DFT results

Calculations on BaMnTaN3 (Fddd) with r²SCAN yield a crystallographic density Dx of 7.82 g/cc, an E_hull (compound itself excluded from the hull) of 5 meV atom⁻¹ and an energy of cohesion of 5.70 eV/atom. Calculations on SnNiSb₂S₆ (C2/m) with r2SCAN+rVV10 yield an enthalpy of formation of -0.4 eV/atom. Calculations on Al₂C (R3̄m) (no spin) with r²SCAN yield an enthalpy of formation of 0.0 eV/atom. With r2SCAN+U, we obtain for VCrO₄ (P4₁) an elastic shear modulus of 77 GPa and a modulus of elasticity in tension of 196 GPa. Calculations on Cr₃Sc₂Ge₄ (Pnma) with PBEsol yield a theoretical bandgap energy of 0.0 eV. With r2SCAN+D4, we obtain for Bi₂GeSb₂Te₄ (P3̄m1) a V/N of 32 Å3/atom. Calculations on the (101) surface of Ag4TeO5 (I4/m) with r²SCAN yield a specific surface energy of 0.7 J/m2. With r²SCAN, we obtain for the (10-10) surface of Fe6CSb2 (P-3m1) a specific surface energy of 0.6 J/m2. Calculations on IrMnLa₂N₄ (P3₁21) with r²SCAN yield an enthalpy of formation of -1.0 eV/atom. Calculations on TcTiMn₂O₆(110) surface (Pc) with r2SCAN+U yield a specific surface energy of 1.3 J/m2. Calculations on WRuO₄ (P4̄2₁m) with r²SCAN yield a bulk modulus K of 280 GPa. Calculations on TiCrPt₂O₆ (P2/m) with r2SCAN+U yield an enthalpy of formation of -1.8 eV/atom. With r²SCAN, we obtain for HfGa₂O₃ (P2₁/c) a net magnetization of 0.0 μ_B/atom. With r²SCAN, we obtain for RhAlBaO₄ (P3) an enthalpy of formation of -2.3 eV/atom. With r²SCAN, we obtain for Hg₂SeS₄ (C2) (remark: the crystal is unstable) a −ΔE_rxn for O₂ uptake of 3.64 eV per molecule. Calculations on the (10-10) surface of KBa2BiFe4O10 (P63mc) with r²SCAN yield a valence band maximum below the vacuum level of 4.6 eV. Calculations on MnMgCaP₂(0001) surface (P3m1) with r²SCAN yield a specific surface energy of 0.8 J/m2. With r2SCAN+rVV10, we obtain for BiY₂O₅ (P2₁) a theoretical Eg (direct) of 2.02 eV. Calculations on AlSi₃N₅ (P6₃) with r²SCAN yield a net magnetization of 0.0 μ_B/atom. Calculations on W₆InO₆ (P3̄1m) with r²SCAN yield a V/N of 15 Å3/atom. Calculations on Ir₄MnCr (Pmmn) with PBEsol yield an enthalpy of formation of -0.1 eV/atom. With r²SCAN, we obtain for Li₄SbN₃(010) surface (Ibca) a valence band maximum below the vacuum level of 3.1 eV. Calculations on Sn₂Hf (Cmcm) with r²SCAN yield a net magnetization of 0.0 μ_B/atom. With r²SCAN, we obtain for Cu₉Ni₃Mn₄ (P4/mmm) a maximum local magnetic moment of 3.76 Bohr magnetons, a Js of 0.00 T, a spin polarization ratio at the Fermi energy (absolute value) of 0.00 % and a magnetic energy difference ΔE = E_other − EFM (lowest-energy other order) of -57 meV per magnetic atom.